First-principles data

In2Te3 [Imm2]
functional: r²SCAN+rVV10
elastic constant (C11): 55.7 GPa
elastic constant (C12): 7.1 GPa
elastic constant (C13): 17.3 GPa
elastic constant (C22): 50.2 GPa
elastic constant (C23): 18.3 GPa
elastic constant (C33): 33.8 GPa

AlHfMoNb [F-43m]
functional: DFT (r2SCAN)
interband ε2 (3 eV): 24
interband ε2 (5 eV): 7.9

Cu2F8NaPr [I422]
functional: hybrid DFT (HSE06)
remark: 4f levels left out
calculated least direct gap: 5.64 eV

Ba3V2O7 [I4/mmm]
functional: r²SCAN+U
electron mass (in the ab plane): 4.8 m_e
electron mass (along c): 3.1 m_e

AuRhF5 [C2/c]
functional: DFT (r2SCAN)
effective density of valence states at 300 K: 6.5e+19 per cm³
distance to the next valence band of its spin: 0.12 eV
distance to the valence top of the other spin: 0.07 eV

Br7Cs3Nb [Cm]
functional: r²SCAN+rVV10
mean Bader basin volume (Cs): 39.4 Å³
mean Bader basin volume (Nb): 13.4 Å³
mean Bader basin volume (Br): 39.5 Å³

As3LaMn3Na3O15 [P63/m]
functional: r²SCAN+U
hole mass (in the ab plane): 24 m_e
hole mass (along c): 1.9 m_e

CoPd7 [I4/mmm]
functional: DFT (r2SCAN)
net moment: 0.6 μB per atom